Calculated properties

At the r2SCAN level, Y2MnAg [P4/mmm] shows a wavelength (dip in reflectance) of 450 nm and a reflectance (dip in reflectance) of 35 %.
According to r2SCAN, SrLaAuZn [F-43m] has a wavelength (dip in reflectance) of 700 nm and a reflectance (dip in reflectance) of 55 %.
At the r2SCAN level, Mg2NiSn2 [C2/m] shows a wavelength (dip in reflectance) of 740 nm and a reflectance (dip in reflectance) of 52 %.
According to r2SCAN, CaYAgAl [F-43m] has a wavelength (dip in reflectance) of 570 nm and a reflectance (dip in reflectance) of 41 %.
According to r2SCAN, Sc4RhPd2Ag [R-3m] has a wavelength (dip in reflectance) of 440 nm and a reflectance (dip in reflectance) of 23 %.
At the r2SCAN level, V2Mo6Cr [P-3m1] shows a wavelength (dip in reflectance) of 420 nm and a reflectance (dip in reflectance) of 56 %.
At the r²SCAN+U level, SrCu3Pd4O12 [Im-3] shows a wavelength (dip in reflectance) of 740 nm and a reflectance (dip in reflectance) of 38 %.
At the r2SCAN level, Ti3Sn [Pm-3n] shows a wavelength (dip in reflectance) of 420 nm and a reflectance (dip in reflectance) of 46 %.
According to r2SCAN, BaPdAl3 [Cmcm] has a wavelength (dip in reflectance) of 440 nm and a reflectance (dip in reflectance) of 42 %.
According to r2SCAN, YRe4Si2 [P4_2/mnm] has a wavelength (dip in reflectance) of 580 nm and a reflectance (dip in reflectance) of 46 %.
According to r2SCAN, ScCoPdIn [F-43m] has a wavelength (dip in reflectance) of 620 nm and a reflectance (dip in reflectance) of 47 %.
At the r2SCAN level, Nb4AlC2S [P-6m2] shows a wavelength (dip in reflectance) of 540 nm and a reflectance (dip in reflectance) of 43 %.
According to r2SCAN, NaEuPt2P2 [P6_3/mmc] has a wavelength (dip in reflectance) of 390 nm and a reflectance (dip in reflectance) of 24 %.
According to r²SCAN+U, Ba2FeCmO6 [Fm-3m] has a wavelength (dip in reflectance) of 490 nm and a reflectance (dip in reflectance) of 7 %.
At the r2SCAN level, YIrZn [P-62m] shows a wavelength (dip in reflectance) of 390 nm and a reflectance (dip in reflectance) of 53 %.
According to r2SCAN, MnPtCuZn [F-43m] has a wavelength (dip in reflectance) of 570 nm and a reflectance (dip in reflectance) of 57 %.
According to r2SCAN, ScPd4Ag [C2/m] has a wavelength (dip in reflectance) of 400 nm and a reflectance (dip in reflectance) of 51 %.
According to r2SCAN, CaRh2B2 [Fddd] has a wavelength (dip in reflectance) of 720 nm and a reflectance (dip in reflectance) of 44 %.
According to r2SCAN, YTiIr2 [Fm-3m] has a wavelength (dip in reflectance) of 480 nm and a reflectance (dip in reflectance) of 40 %.
At the r2SCAN level, InSn3 [I4/mmm] shows a wavelength (dip in reflectance) of 670 nm and a reflectance (dip in reflectance) of 79 %.
According to r²SCAN+rVV10, AmTc2O8 [P-3m1] has a wavelength (dip in reflectance) of 420 nm and a reflectance (dip in reflectance) of 12 %.
At the r2SCAN level, PtGaO2 [R-3m] shows a wavelength (dip in reflectance) of 540 nm and a reflectance (dip in reflectance) of 27 %.
According to r2SCAN, Sr2PdAl3 [P6_3/mmc] has a wavelength (dip in reflectance) of 630 nm and a reflectance (dip in reflectance) of 50 %.
At the r2SCAN level, Mn2CoAu [P4/mmm] shows a wavelength (dip in reflectance) of 460 nm and a reflectance (dip in reflectance) of 49 %.
At the r2SCAN level, LaAgAl3 [Cmcm] shows a wavelength (dip in reflectance) of 460 nm and a reflectance (dip in reflectance) of 52 %.
According to r2SCAN, YTi2Rh3 [P4/mmm] has a wavelength (dip in reflectance) of 440 nm and a reflectance (dip in reflectance) of 46 %.
At the r2SCAN level, Sc4IrGa3 [Pmm2] shows a wavelength (dip in reflectance) of 460 nm and a reflectance (dip in reflectance) of 42 %.
At the r2SCAN level, Hf4CuAlN2 [P-6m2] shows a wavelength (dip in reflectance) of 540 nm and a reflectance (dip in reflectance) of 44 %.
At the r2SCAN level, YNb2Fe2 [I4/mmm] shows a wavelength (dip in reflectance) of 660 nm and a reflectance (dip in reflectance) of 53 %.
At the r2SCAN level, Sc2MgCBi [P4/mmm] shows a wavelength (dip in reflectance) of 740 nm and a reflectance (dip in reflectance) of 37 %.
At the r2SCAN level, MgCuAl4 [Cmcm] shows a wavelength (dip in reflectance) of 600 nm and a reflectance (dip in reflectance) of 70 %.
At the r2SCAN level, Al3TiN4 [Pm-3m] shows a wavelength (dip in reflectance) of 610 nm and a reflectance (dip in reflectance) of 0.0 %.